Computed values

- non-crystalline Hf–Al–O–N (23.8 at.% Hf, 16.5 at.% Al, 34.6 at.% O and 25.1 at.% N): r²SCAN+rVV10 (remark: a learned potential made the glass) vibrational specific heat (harmonic, T = 100 K) 0.122 J/g·K, vibrational specific heat (harmonic, T = 150 K) 0.187 J/g·K, vibrational specific heat (harmonic, T = 200 K) 0.241 J/g·K, vibrational specific heat (harmonic, T = 250 K) 0.285 J/g·K, vibrational specific heat (harmonic, T = 300 K) 0.318 J/g·K, vibrational specific heat (harmonic, T = 400 K) 0.362 J/g·K
- non-crystalline Zr2Al2O7, S_{O} defect, site average: HSE06 (remark: this method missed its lab check; a learned potential made the glass; only 1 of 6 sites gave a value) vertical transition level (0 → -1) relative to the valence band maximum 5.33 eV, vertical (Franck–Condon) 0 → -1 transition level below the CBM 0.22 eV, vertical transition level (-1 → 0) relative to the valence band maximum 3.44 eV, vertical (Franck–Condon) -1 → 0 transition level below the CBM 2.10 eV